Computed values

compound; symmetry; theory; remark; energy of formation [eV per atom]
Sr3ZrFeRuO9; P3m1; mBEEF; doubtful: it includes the strain energy of another functional's geometry; -2.61